{"formula": "TmIn3", "sg": "Pm-3m", "xc": "DFT-r2SCAN", "formation energy [eV atom⁻¹]": -0.5}
{"formula": "ScRh2Ge", "sg": "I4/mmm, #139", "xc": "DFT-r2SCAN", "formation energy [eV atom⁻¹]": -0.9}
{"formula": "NaAs4O6Br", "sg": "P6/mmm, #191", "xc": "optB86b-vdW", "formation energy [eV atom⁻¹]": -1.3}
{"formula": "PbTiO4", "sg": "P2/c, #13", "xc": "r2SCAN+rVV10", "formation energy [eV atom⁻¹]": -2.2}
{"formula": "MgGaB3", "sg": "R-3m, #166", "xc": "DFT-r2SCAN", "formation energy [eV atom⁻¹]": 0.0}
{"formula": "Pb2LaO3I", "sg": "P2_1/m, #11", "xc": "HSE06+D3", "formation energy [eV atom⁻¹]": -1.9}
{"formula": "Na3VO4 (sodium orthovanadate)", "sg": "Pnma, #62", "xc": "DFT-r2SCAN", "formation energy [eV atom⁻¹]": -2.3, "observed": "Na3VO4 (phase not stated): formation enthalpy -1756 kJ/mol (hexagonal)"}
{"formula": "LaZrBi", "sg": "I4/mmm", "xc": "DFT-PBEsol", "formation energy [eV atom⁻¹]": -0.6}
{"formula": "TlCuBeSe2", "sg": "Cmme", "xc": "DFT-r2SCAN", "formation energy [eV atom⁻¹]": -0.5}
{"formula": "EuYAl4", "sg": "F-43m, #216", "xc": "DFT-r2SCAN", "formation energy [eV atom⁻¹]": -0.5}
{"formula": "ThZr3Bi", "sg": "I4/mmm", "xc": "r2SCAN+rVV10", "formation energy [eV atom⁻¹]": -0.3}
{"formula": "CdI", "sg": "C2/m, #12", "xc": "r2SCAN+D4", "formation energy [eV atom⁻¹]": -0.5}